First-principles data

Calculations on L12 Pt<sub>3</sub>Ni with PBEsol yield an atomic volume of 14.0 Å3/atom.